hexagonal Sr3GaN3(0001)/tetragonal zirconia(101) interface / r2SCAN+rVV10 / ideal work of separation (W_sep): 1.49 J m⁻² / shortest interatomic distance across the interface: 2.02 angstrom / interface dipole: -2.69 eV
monolayer MoTe2 on ZrSiS / r2SCAN+rVV10 with HSE06 band edges (remark: this method failed a lab check: a barrier's change between two contacts, against spectra) / Schottky barrier height for electrons: 1.07 eV / Schottky barrier height for holes: 0.310 eV
phosphorene/copper tungsten sulfide van der Waals heterostructure / HSE06 with r2SCAN's spin-orbit shift / calculated band gap Eg of the bottom layer: 2.48 eV / calculated band gap Eg of the top layer: 1.55 eV
tetragonal germanium dioxide (110) on a cubic boron nitride (110) substrate / r2SCAN+rVV10 with HSE06 band edges / valence band discontinuity ΔEv (positive if higher in the film): -1.99 eV / conduction band discontinuity ΔEc (positive if higher in the film): -4.03 eV
hexagonal molybdenum diselenide (0001) on a trigonal germanium dioxide (10-10) substrate / r2SCAN+rVV10 with HSE06 band edges / valence band discontinuity ΔEv (positive if higher in the film): 3.92 eV
cubic LaMg(111)/hexagonal ruthenium(0001) interface / r2SCAN+rVV10 / ideal work of separation (W_sep): 3.11 J m⁻² / shortest interatomic distance across the interface: 2.41 angstrom / ΔΦ (film relative to the substrate): -2.64 eV
titanium aluminide/germanium(111) / r2SCAN with HSE06 band edges (remark: this method failed a lab check: a barrier's change between two nitrides or other such compounds on Si or Ge) / Schottky barrier height for electrons: 0.498 eV / Schottky barrier height for holes: 0.154 eV
AlMg3 (Pm-3m) / r2SCAN / volume: 20.6 A^3/atom
trigonal silicon nitride (10-10) on a cubic potassium tantalate (110) substrate / r2SCAN+rVV10 with HSE06 band edges / valence band discontinuity ΔEv (positive if higher in the film): 2.22 eV / conduction band discontinuity ΔEc (positive if higher in the film): 4.93 eV
hexagonal ruthenium(10-10)/orthorhombic germanium selenide (100) interface / r2SCAN+rVV10 (remark: this method failed a lab check: work of separation) / ideal work of separation (W_sep): 2.61 J m⁻²
cubic rhodium silicide (100)/tetragonal magnesium fluoride (100) interface / r2SCAN+rVV10 / shortest interatomic distance across the interface: 2.48 angstrom / interface dipole: 0.0252 eV
tin monoxide/magnesium thioaluminate van der Waals heterostructure / r2SCAN+rVV10 with HSE06 band edges (remark: this method failed a lab check: barrier for holes) / valence band discontinuity ΔEv (positive if higher in the bottom layer): 0.123 eV
P6/mmm YSi2(10-11) on Cmc21 Ag5SbS4(010) / r2SCAN+rVV10 with HSE06 band edges (remark: this method failed a lab check: a barrier's change between two metals on one substrate) / Schottky barrier height for electrons: 0.490 eV / Schottky barrier height for holes: 0.990 eV
Fm-3m GeTe(110) on P42/mnm TiO2(110), fit 2 / r2SCAN+rVV10 with HSE06 band edges / valence band discontinuity ΔEv (positive if higher in the film): 3.21 eV / conduction band discontinuity ΔEc (positive if higher in the film): 0.119 eV
PbSnO3/Sr0.5Ca0.5SnO3 on Sr0.5Ca0.5Zr0.25Sn0.75O3(001) / a dielectric-dependent hybrid + SOC / valence band discontinuity ΔEv (positive if higher in the first layer): 1.29 eV / calculated band gap Eg of the first layer: 3.07 eV / calculated band gap Eg of the second layer: 4.57 eV
copper(111) on top of Ti-terminated titanium aluminum carbide 312 (0001) / r2SCAN+rVV10 / separation work: 4.20 J m⁻² / work of adhesion Wad (at most 2γ_metal): 3.71 J m⁻² / wetting angle θ: 0 ° / interlayer distance at the interface: 2.30 angstrom